Simulation summary

compound, method, C-H distance in the transition state (breaking bond) [Å], magnitude of the transition state's imaginary frequency (rigid slab) [cm-1], net Bader charge on the adsorbate in the transition state [e], zero-point correction to the forward barrier [eV]
CHCHCHC(CH)CHC* dissociation to CCHCHC(CH)CHC* + H* at the (0001) surface of ruthenium, rev-vdW-DF2, 1.60, 789, -1.47, -0.11